DFT results

r2SCAN+rVV10 gives a free-standing (001) film of 6 cation layers cut from antipolar orthorhombic (Pbca) Hf0.5Zr0.5O2 (indexed on a 10.0 × 5.2 × 5.1 Å cell, Hf and Zr in alternate planes, bare, doped with 1 Ge for Hf per 53 Å² cell, dopants in the outermost cation layer) (remark: not checked against measurements) a solution energy (taking up rutile GeO2 and giving off monoclinic HfO2) of -0.108 eV per Ge and a change on doping in the vacuum-level step (face near the dopants minus far face) of 0.22 eV.